Computed values

We ran MACE-MPA-0 (machine-learned potential) on GaInCdSiO6 in R3 and found that its compression modulus is 170 GPa.
When intermetallic YZrPt in P4/nmm is calculated with HSE06, the compression modulus is 100 GPa.
We ran PET-OMat-S (machine-learned potential) on Y2NS in P63/mmc and found that its compression modulus is 114 GPa.
We ran HSE06 on Cu2SiS3 in Imm2 and found that its compression modulus is 79 GPa.
When ordered Ta0.5Nb0.5As0.5P1.5 in Cm is calculated with MACE-MPA-0 (machine-learned potential), the compression modulus is 161 GPa.
When intermetallic MoPd2 in Immm is calculated with PBEsol, the compression modulus is 253 GPa.
We ran PBEsol on ScNi2Ge2 in I4/mmm and found that its compression modulus is 136 GPa.
When intermetallic TaFeIrZn in F-43m is calculated with LDA, the compression modulus is 272 GPa.
We ran PBEsol on intermetallic Mo2RuNi in Pmmm and found that its compression modulus is 281 GPa.
When intermetallic ZrAuCu4 in P6/mmm is calculated with PBEsol, the compression modulus is 153 GPa.
When the strontium scandium oxide Sr3Sc2O7 in I4/mmm is calculated with PBEsol, the compression modulus is 115 GPa.
We ran PET-OMat-S (machine-learned potential) on Y2ScN2 in Cm and found that its compression modulus is 98 GPa.
When MoNiCu2 in P4mm is calculated with LDA, the compression modulus is 235 GPa.
We ran PET-MAD-S 1.6 (machine-learned potential) on the hafnium zirconium nitride HfZr2N3 in P-6m2 and found that its compression modulus is 232 GPa.
When wurtzite AlN in P63mc is calculated with PBEsol, the compression modulus is 202 GPa. Experiment gives it a bulk modulus of 210.4 GPa (wurtzite, derived from measured elastic constants).
We ran PBEsol on intermetallic PdNi2AgIn2 in Cmmm and found that its compression modulus is 116 GPa.
When intermetallic Mo2Co3Ag in P-6m2 is calculated with EAM (force field), the compression modulus is 126 GPa.
When Zr2CaSO8 in Cmmm is calculated with PBEsol, the compression modulus is 196 GPa.
We ran PET-MAD-S 1.6 (machine-learned potential) on intermetallic HfTaV in Imma and found that its compression modulus is 131 GPa.
We ran PBEsol on the barium vanadium nickel phosphide BaVNiP2 in I-4m2 and found that its compression modulus is 82 GPa.
When Cd4ZnTe5 in R3m is calculated with MACE-MPA-0+D3(BJ) (machine-learned potential), the compression modulus is 41 GPa.
When intermetallic Zr6AuAg in Pm-3 is calculated with PBEsol, the compression modulus is 121 GPa.
When WVS3Se in P3m1 is calculated with HSE06+D3(BJ), the compression modulus is 66 GPa.
When the titanium silver antimonide Ti6AgSb2 in P-62m is calculated with PET-OMAD-S (machine-learned potential), the compression modulus is 120 GPa.